With DFT-HSE06, we obtain for Mn on W's site in 2H-WSe2 (space group P63/mmc) a shortest Mn–Se separation, defect charge +1 of 2.46 angstrom, a Δr(Mn) from the lattice site, q = +1 of 0.01 angstrom, a shortest Mn–Se separation, defect charge 0 of 2.46 angstrom, a Δr(Mn) from the lattice site, q = 0 of 0.08 angstrom, a shortest Mn–Se separation, defect charge -1 of 2.44 angstrom and a Δr(Mn) from the lattice site, q = -1 of 0.11 angstrom.